DFT results

crystal & symmetry & theory & formation energy per atom [eV atom⁻¹] \\
\hline
ZnPSeS2 & C2/m & r2SCAN+D3(BJ) & -0.5 \\